Simulation summary

Calculations on the polar orthorhombic Pca21 phase of HfO2 with selenium on 1.56% of the anion sites (mechanically free Hf32O63Se cell, single-domain switching by way of Pbcm, oxygen traversing the cation layers) with PBEsol (remark: the same calculation in r2SCAN+rVV10 missed its lab check; real films switch at far lower fields) yield an intrinsic coercive field from the maximum slope of the switching path, forward of 16.0 MV/cm and an intrinsic coercive field from the maximum slope of the switching path, backward of 16.0 MV/cm. Calculations on an O dangling bond backed by one Si near the interface of SiO2 on Si0.75Ge0.25(110) with the in-plane lattice constant of Si (5.7 Å into the amorphous SiO2 from interface 1, total charge 0, reaction: O-H + H′2 → O-H′ + HH′) with r2SCAN+rVV10 (remark: one path at one site in one model; the same calculation in HSE06 missed its lab check) yield a ΔE_IS relative to a lone neutral passivated DB and H2 gas of -0.06 eV, a relative energy of the transition structure (zero: neutral passivated defect alone + gaseous H2) of 2.66 eV and a relative energy of the final state (zero = neutral passivated site alone + H2 gas) of -0.06 eV. Calculations on the reaction HF* → F* + H* on Co/Si-terminated CoSi2(110) with harmonic transition-state theory on r2SCAN+rVV10//rev-vdW-DF2 (remark: the same calculation in rev-vdW-DF2 missed its lab check on barriers) yield a log₁₀ of the forward rate constant k_f (s⁻¹) at 200 °C of 8.6, a log₁₀ of the forward rate constant k_f (s⁻¹) at 300 °C of 9.1, a log₁₀ of the forward rate constant k_f (s⁻¹) at 400 °C of 9.4, a lg(k_rev/s⁻¹) at 300 °C, site-normalised, unit coverages of -2.2 and a base-10 logarithm of the reactive sticking coefficient at 300 °C of -2.3. Calculations on an O atom (of a hydroxyl; neighbours Ga at 1.97 Å (which has 4 O), In at 2.21 Å (6 O), In at 2.42 Å (6 O); H at 0.995 Å; 1.0 Å from the defect) at interstitial H (charge +1; as a hydroxyl; nearest metals Ga at 2.3 Å, In at 2.6 Å, In at 2.6 Å, Ga at 2.7 Å and Ga at 2.7 Å) in amorphous In-Ga oxide (In:Ga = 1:2) (1 eV broadening, energy scale calibrated to ZnO's measured peak) with LAK with a full core hole on r2SCAN geometries (remark: such values missed their lab check; a learned potential made the glass) yield an O K-edge absorption onset at a cross section of 0.25 Mb of 533.83 eV, an intensity-weighted mean energy of the O K-edge absorption (528–548 eV) of 539.51 eV, a photon energy of the 1st of 2 absorption maxima at the oxygen K edge of 537.5 eV and a hν at the 2nd of 2 O K-edge absorption maxima of 539.1 eV. With r2SCAN+rVV10, we obtain for wurtzite GaN co-doped with Ca (25% of cation sites) and Sn (25% of cation sites) (zero stress, single Ga24Ca12Sn12N48 SQS, homogeneous polarization switching via the nonpolar h-BN-like phase) an average relative displacement of anions and cations on polarization reversal of 1.237 angstrom and an effective anion charge averaged over the switching path of -3.01 e. Calculations on a C atom (in C4F3; bonded to 2 C, and to N of the surface) of reacted hexafluorobutadiene (split into 3 × F (on Al) and C4F3 (on Al and N)) on pristine AlN(10-10) (surface concentration Γ = 1.08 nm⁻²) with PBEsol ΔSCF on r2SCAN+rVV10 geometries (remark: not checked against measurements; other products may be lower; less sure, as electrons probably drifted into a level that the hole pulls down) yield a C 1s core-level shift (CLS) vs. C bonded to 2 C and F in gas-phase C4F6 of -2.79 eV. With r2SCAN, we obtain for the 15 O atoms (those within 4 Å of the defect) at an O vacancy holding one H (charge -1; as H on metal; the missing O was bonded to 2 In and 2 Ga; nearest metals Ga at 1.6 Å, Ga at 1.7 Å, In at 2.5 Å, In at 2.9 Å and In at 3.5 Å) in amorphous phase of In-Ga-Zn-O with 3:2:1 cation stoichiometry (remark: not checked against measurements; a learned potential made the glass; metals trap two of the electrons, and in HSE06 such forms are almost never as stable as charge +1; includes a lasting rearrangement of the glass; without the cell's charged background, about 0.2 eV higher per unit of positive charge) a mean initial-state O 1s core-level shift (CLS) in binding energy vs. the same atoms without the defect of 0.06 eV. Calculations on an N atom (in C12H33HfN4; bonded to H, 2 C and Hf) of reacted Hf(NEtMe)4 (turned into C12H33HfN4 (with H from the slab, on O)) on β-Si3N4(0001) termination carrying 6.0 OH + 6.0 NH per nm² (surface concentration Γ = 0.67 nm⁻²) with HSE06 ΔSCF on r2SCAN+rVV10 geometries (remark: its lab check passed, but had no case like this; the surface is metastable, as it has a lower form; other products may be lower) yield a N 1s core ionization energy (relative to the vacuum level of the surface with no adsorbate, calibrated using one experimental peak) of 405.61 eV and a ΔE_B(N 1s) relative to the substrate line of 2.70 eV. With r2SCAN, we obtain for an O atom (bonded to 3 Ga; 3.29 Å from the defect) at interstitial H (charge +1; as a hydroxyl; nearest metals Zn at 2.4 Å, Zn at 2.4 Å, Zn at 2.4 Å, Ga at 2.6 Å and Zn at 2.8 Å) in a-Ga-Zn-O (cation ratio Ga:Zn = 1:2) (remark: not checked against measurements; a learned potential made the glass; includes a lasting rearrangement of the glass; without the cell's charged background, about 0.2 eV higher per unit of positive charge; with the core hole its sign may differ) an O 1s XPS binding energy shift (initial-state approximation) referenced to the mean of all O sites in the defect-free film of 0.22 eV and a change in the atom's initial-state O 1s binding energy on introducing the defect of 0.08 eV. Calculations on an In atom (neighbours O at 2.09, 2.15, 2.15, 2.19, 2.20 and 2.22 Å; nearest metal In at 3.07 Å; 2.77 Å from the defect) at interstitial H (charge +1; as a hydroxyl; nearest metals In at 2.6 Å, In at 2.6 Å, In at 2.6 Å, In at 2.8 Å and Zn at 2.8 Å) in a-In-Zn-O (cation ratio In:Zn = 5:1) with HSE06 ΔSCF on r2SCAN geometries (remark: not checked against measurements; a learned potential made the glass; includes a lasting rearrangement of the glass; without the cell's charged background, about 0.2 eV higher per unit of positive charge) yield an In 3d BE shift vs. mean In BE of the defect-free film of -0.37 eV. With PBE0-D3(BJ) on r2SCAN+rVV10 geometries, we obtain for the reaction Hf-O + NH3 → Hf-NH2 + H-O of one molecule with one Hf-O bond in glassy Hf2Si2O5N2 (attack at the Hf of one HfO6 unit, 1.96 Å bond picked for low final-state energy, leaving O shared by 2 Hf with a bridging angle of 147°) (remark: barely checked against measurements; a learned potential made the glass; other bonds change too; probably about 0.2 eV too low, to judge by coupled cluster on molecules; the search is unsure in glasses with a metal; includes the molecule's move from another atom, where it may react more easily; the attacked bond doesn't fully break) a transition-state energy above the molecule's lowest state beside the bond of 1.27 eV. Calculations on N2 adsorbed on Rh(111) precovered with 1.9 acac per nm² (1.57 nm² cell, acac: acetylacetonate) with optB88-vdW//rev-vdW-DF2 (remark: the same calculation in rev-vdW-DF2 missed its lab check on clean surfaces) yield an adsorption energy, with more negative values meaning stronger binding of -0.71 eV. With transition-state theory on RPBE//r2SCAN+rVV10, we obtain for the ligand transfer F* + AlCl2(CH3) → Cl* + AlFCl(CH3), which hands Cl to a top Al atom (originally bonded to 2 O and 2 F) on amorphous Al2O3 with 7.2 F/nm² (1.11 nm² supercell) (remark: r2SCAN+rVV10 missed its lab check on barriers; a higher saddle may lie on the way; one patch of a glass that a learned potential made; the products lie above the transition state; the surface is metastable, as it has a lower form) a log10 of the rate constant (s⁻¹) from the adsorbed state at 150 °C of 4.6, a log10 of the rate constant (s⁻¹) from the adsorbed state at 250 °C of 6.1 and a log10 of the rate constant (s⁻¹) from the adsorbed state at 350 °C of 7.1. Calculations on perovskite SrTiO3 with 1 Ba for Sr and 1 Zr for Ti in 8 formula units (one quasi-random cell, stress-free, space group R3, pseudocubic axes a ≤ b ≤ c) with LDA (remark: the same calculation in PBEsol on the r2SCAN+rVV10 structure missed its lab check) yield an optical dielectric constant along the a axis of 5.93, a b-axis optical permittivity of 5.93 and a high-frequency dielectric constant along c of 5.93. With ωB97M-V//ωB97X-D3(BJ), we obtain for an intermediate complex in the ligand exchange NbI5 + Al(C2H5)3 → Nb(C2H5)I4 + Al(C2H5)2I in the gas phase (2S+1 = 1, both reactant-side and product-side bonds present) (remark: not checked against measurements) a relative enthalpy ΔH at 298 K (isolated reactants taken as zero) of -57.9 kJ/mol. Calculations on HfO2 (Pca21, #29) (polar orthorhombic structure, axes b < c < a) with PBEsol yield a unit cell dimension a of 5.225 angstrom, a unit-cell parameter b of 5.017 angstrom and a lattice parameter c of 5.039 angstrom. With r2SCAN on r2SCAN+rVV10 geometries, we obtain for a surface O atom (bonded to 2 H and 2 La; donating an H bond to O; 0.1 Å above the adsorbate-free surface's top heavy atom) beside reacted SiMe3Cl (split into C3H9Si (on O) and Cl (on La)) on hydroxylated hexagonal La2O3(0001) surface at a coverage of 10.0 OH nm⁻² (surface concentration Γ = 0.83 nm⁻²) (remark: one of several forms of this termination; the surface is metastable, as it has a lower form; other products may be lower; a little less sure, as it converged slowly) a Bader charge of O with the core hole (hole charge included) of -0.85 e. With rev-vdW-DF2//r2SCAN+rVV10, we obtain for the reaction HBr(g) → Br(surface) + 1/2 H2(g) on niobium (110) surface, bare before adsorption, with 3.3 × 10¹⁴ Br atoms/cm² adsorbed (0.92 nm² supercell) (remark: r2SCAN+rVV10 missed its lab check) a cumulative average reaction energy up to this coverage, starting from zero of -2.78 eV. With r2SCAN molecular dynamics, we obtain for a knocked-on gallium atom in GaP (F-43m, #216) (single 9.95 eV recoil event, 4 P nearest neighbours, 144-atom supercell at 0 K, initial velocity ~3° from [-1-1-1] and 68° from the vector to one of those neighbours, aimed to miss the P atom 4.0 Å ahead by 2.1 Å) a distance of the primary knock-on atom (PKA) from its initial position at 58.98 fs of 2.49 angstrom, a distance of the primary knock-on atom (PKA) from its initial position at 87.47 fs of 3.10 angstrom, a distance of the primary knock-on atom (PKA) from its initial position at 129.21 fs of 3.57 angstrom, a distance of the primary knock-on atom (PKA) from its initial position at 197.04 fs of 3.90 angstrom, a distance of the primary knock-on atom (PKA) from its initial position at 290.95 fs of 4.20 angstrom and a distance of the primary knock-on atom (PKA) from its initial position at 437.05 fs of 4.77 angstrom. Calculations on a free-standing 1.19 nm diameter [10-10] nanowire of Co (P63/mmc) (46 atoms per repeat, 300 K, current along the wire) with r2SCAN on rescaled PBEsol geometries (remark: not checked against measurements; a lower magnetic state may have been missed) yield a ballistic conductance of 11.6 G₀, a specific ballistic conductance G_b/A of 0.786 ×10¹⁵ S/m², a ballistic conductance per unit area relative to bulk of 0.764, a conductivity ratio σ/σ_bulk assuming equal, constant relaxation times of 0.719 and a percentage of ballistic conductance carried by majority-spin electrons of 53 %. Calculations on gaseous Y(NCO)3 (name: tris(isocyanato)yttrium) with ωB97M-V without VV10//ωB97X-D3(BJ) yield a μ_tot of 0.03 D. Calculations on an ordered monolayer of the carboxylic acid C12H22O2 (R-COOH → RCOO* + ½ H2, R = undec-10-enyl) on bare Mo(110) (4.77 molecules per nm², 1 per cell) with rev-vdW-DF2 (remark: this kind of calculation missed its lab check; a carboxylate has bent over, and binds through its carbon too) yield a z_max(molecules) − z_max(uncoated surface), excluding H atoms of 13.4 angstrom. With HSE06, we obtain for ZrO2 (polar orthorhombic, No. 29) doped with Mg and W on 6.25% and 6.25% of the cation sites respectively (0 GPa, Zr28Mg2W2O64 quasirandom supercell, single configuration) (remark: not checked against measurements) an a-axis length of 5.267 angstrom, a b-axis lattice parameter of 5.033 angstrom and a lattice constant c of 5.070 angstrom. With HSE06 on r2SCAN geometries, we obtain for a Ga atom (bonded to 4 O at 1.80 to 1.90 Å) in amorphous In-Ga-Zn oxide (In:Ga:Zn = 2:1:1) (defect-free, quenched sample 8) (remark: such values missed their lab check; a learned potential made the glass) a NQCC C_Q for Ga-71 of 23.4 MHz.